1. YCu (space group Pm-3m): PBE0 lattice constant a 3.489 Å [observed: a = 3.476 Å (CsCl type, 298 K)]